First-principles data

According to r²SCAN, RhCuGa₂ [Fm3̄m] has a theoretical density of 9.46 g/cc, a ΔE vs. competing phases of 146 meV/atom, a cohesive energy of 4.08 eV per atom and a N(E_F) of 0.37 per eV per atom.